DFT results

gaseous Ti(C5Me5)H3, name: trihydrido(pentamethylcyclopentadienyl)titanium by ωB97X-D3(BJ) → shortest Ti-C distance (center to ligand) 2.305 Å, longest Ti-C distance (center to ligand) 2.314 Å, Ti-H distance (center to ligand) 1.713 Å, smallest C5Me5-Ti-H angle 108 degrees, largest C5Me5-Ti-H angle 109 degrees, H-Ti-H angle 110 degrees